Computed values

Compound	Symmetry	Functional	Density of states within about 0.2 eV of the Fermi level [states/eV per atom]	Spin polarisation near the Fermi level [%]	Largest spin moment on one atom [μB]
MoPtSe4	Cmmm	PBE	0.790	-4.93	0.682
CoMg2	P-3m1	PBE	0.585	-33.53	1.338